N-doped 2H-WS₂ (P63/mmc, 6.25% of S sites substituted, 2.3×10²¹ cm⁻³), periodically doped bulk layered solid, neutral dopants, cell held at the pristine r2SCAN+rVV10 size and shape, no spin-orbit interaction by r2SCAN on r2SCAN+rVV10 geometries (remark: not checked against measurements; its carriers are neither clearly free nor bound; the valence band edge is ill-defined) → doping shift ΔEv of the lowest-energy component of the split VB edge -0.541 eV, spectral weight w of the lowest-lying state split from the VB edge 40 %, doping-induced shift of the second-lowest VBM-derived level 0.770 eV, SW of the 2nd-lowest VBM sublevel 52 %
4H polytype of SiC (P6₃mc) with nitrogen substituted for 6.25% of its silicon atoms (3.0×10²¹ dopants per cm³), ordered array of neutral impurities on quasi-cubic (k) sites, 4 nearest-neighbor C, pure host's r2SCAN lattice, local symmetry C1h, spin-orbit coupling neglected by HSE06 on r2SCAN geometries (remark: not checked against measurements; another form is close in energy, and other methods may prefer it; the valence band edge is ill-defined) → ΔE_VBM (doped − undoped, lowest sublevel, minority spin) -0.333 eV, minority-spin spectral weight carried by the lowest level arising from the splitting of the valence band maximum (VBM) 15 %, ΔE_VBM (doped − undoped, 2nd-lowest sublevel, minority spin) -0.154 eV, minority-spin spectral weight of the second-lowest level of the split valence band edge 9 %, shift on doping of the third-lowest level into which the valence band edge splits (minority spin) -0.004 eV, spectral weight of the third-lowest level into which the valence band edge splits (minority spin) 46 %
P63mc ZnO containing 2.6×10²¹ cm⁻³ of Sc_Zn substitutional defects (6.25% of Zn sites), periodic charge-neutral doping, pristine r2SCAN lattice constants, SOC not included by LAK on r2SCAN geometries (remark: not checked against measurements) → doping shift ΔEv of the lowest-energy component of the split VB edge -0.601 eV, spectral weight w of the lowest-lying state split from the VB edge 9 %, doping-induced shift of the second-lowest VBM-derived level -0.015 eV, SW of the 2nd-lowest VBM sublevel 75 %
Si₃Ge:In (P-4m2, 4.17% of Si sites, [In] = 1.5×10²¹ cm⁻³), ordered alloy, periodic array of neutral dopants, site beside 2 Si and 2 Ge, at the undoped r2SCAN lattice, site symmetry mm2, no spin-orbit coupling by HSE06 on r2SCAN geometries (remark: not checked against measurements; another form is close in energy, and other methods may prefer it) → doping shift ΔEv of the lowest-energy component of the split VB edge 0.261 eV, spectral weight w of the lowest-lying state split from the VB edge 43 %, doping-induced shift of the second-lowest VBM-derived level 0.329 eV, SW of the 2nd-lowest VBM sublevel 42 %
2H-WSe2 (P63/mmc) with N on 1.56% of the Se sites (5.0×10²⁰ cm⁻³), bulk layered crystal, periodic array of neutral dopants, at the undoped r2SCAN+rVV10 lattice, no spin-orbit coupling by TASK on r2SCAN+rVV10 geometries (remark: not checked against measurements; its carriers are neither clearly free nor bound; the valence band edge is ill-defined) → ΔE_VBM (doped − undoped, lowest sublevel, minority spin) -0.450 eV, minority-spin spectral weight carried by the lowest level arising from the splitting of the valence band maximum (VBM) 26 %, ΔE_VBM (doped − undoped, 2nd-lowest sublevel, minority spin) 0.250 eV, minority-spin spectral weight of the second-lowest level of the split valence band edge 71 %
zinc-blende SiC (3C, F-43m) containing 7.6×10²⁰ In atoms/cm³ in place of 1.56% of the Si atoms, periodic charge-neutral doping, pristine r2SCAN lattice constants, SOC not included by TASK on r2SCAN geometries (remark: not checked against measurements; its carriers are neither clearly free nor bound; the valence band edge is ill-defined) → ΔE_VBM (doped − undoped, lowest sublevel, minority spin) -0.181 eV, minority-spin spectral weight carried by the lowest level arising from the splitting of the valence band maximum (VBM) 51 %, ΔE_VBM (doped − undoped, 2nd-lowest sublevel, minority spin) 0.261 eV, minority-spin spectral weight of the second-lowest level of the split valence band edge 46 %
Si₃Ge:In (P-4m2, 12.5% of Ge sites, [In] = 1.5×10²¹ cm⁻³), periodically doped ordered alloy, neutral impurities, r2SCAN cell parameters from before doping, excluding SOC by TASK on r2SCAN geometries (remark: not checked against measurements) → doping shift ΔEv of the lowest-energy component of the split VB edge -0.962 eV, spectral weight w of the lowest-lying state split from the VB edge 11 %, doping-induced shift of the second-lowest VBM-derived level 0.313 eV, SW of the 2nd-lowest VBM sublevel 86 %
In-doped Si (Fd-3m, 3.12 at.% substitutional In, 1.5×10²¹ cm⁻³), periodic charge-neutral doping, pristine r2SCAN lattice constants, SOC not included by HSE06 on r2SCAN geometries (remark: not checked against measurements) → doping shift ΔEv of the lowest-energy component of the split VB edge -0.861 eV, spectral weight w of the lowest-lying state split from the VB edge 15 %, doping-induced shift of the second-lowest VBM-derived level 0.322 eV, SW of the 2nd-lowest VBM sublevel 82 %